Simulation summary

parallel bilayer of MoSe2 with its upper layer shifted 5/12 of the cell's long diagonal from AbA AbA stacking, under a vertical pressure of 8 GPa, sites lettered from the bottom, anions in capitals, AbA BcB is at 1/3 by r²SCAN+rVV10 (remark: not checked against measurements) => energy (enthalpy) relative to AbA BcB stacking 33.86 meV per unit cell, interlayer spacing between the facing atomic planes 2.759 Å, electrostatic potential step (vacuum above minus below) -84.5 mV